Computed values

barium titanate (BaTiO3) (C2221, #20), (001) face, top layer O (out of BaO3), then Ti, from the bulk band edges by r2SCAN meta-GGA → ionization energy 8.34 eV
θ-Al2O3 (C2/m), F on O's site next to Mg on Al's site by r2SCAN meta-GGA → transition level above valence band (0/-2) 5.64 eV